Task: estimate the Stillinger-Weber (force field) result for monoclinic Cd4Se3Te (space group Pm).
Answer: cell volume per atom 29 Å³/atom

Task: estimate the DFT (r2SCAN) result for rhombohedral InScO2 (space group R-3m).
Answer: cell volume per atom 15 Å³/atom

Q: What does hybrid DFT (HSE06) give for tetragonal Au3AgZn2 (space group P4/mmm) (remark: doubtful: it relaxed to a cell whose proportions differ from the given one's by over 8%)?
A: The cell volume per atom is 16 Å³/atom.

Q: What does SevenNet-0 (machine-learned potential) give for tetragonal Ru2Ni4Al3Ge3 (space group I4/mmm)?
A: The cell volume per atom is 13 Å³/atom.

Task: estimate the hybrid DFT (HSE06) result for rhombohedral Cd3ZnSe4 (space group R3m) (external pressure of 2 GPa).
Answer: cell volume per atom 27 Å³/atom

Task: estimate the SCAN result for half-Heusler TiIrAs (space group F-43m).
Answer: cell volume per atom 17 Å³/atom

Q: What does SCAN give for tetragonal ZrGaAl2 (space group I4/mmm)?
A: The cell volume per atom is 17 Å³/atom.

Q: What does hybrid DFT (HSE06) give for rhombohedral CdZn4Se2Te3 (space group R3m) (-2% uniaxial deformation along [1-100])?
A: The cell volume per atom is 28 Å³/atom.